First-principles data

* SrPdGeSi2 (I4mm): r2SCAN field gradient Vzz (Sr) 1.45 ×10²¹ V/m², field gradient's asymmetry (Sr) 0.00, quadrupole coupling size (Sr) 10.7 MHz, highest NQR line (Sr) 1.79 MHz, field gradient Vzz (Pd) -1.43 ×10²¹ V/m², field gradient's asymmetry (Pd) 0.00